Calculated properties

DFT-r2SCAN predicts that the Ca-La-Bi compound CaLaBi in I4/mmm, tetragonal (elements: Bi and Ca) has an energy of the cheapest swap of Bi and Ca of 3.34 eV.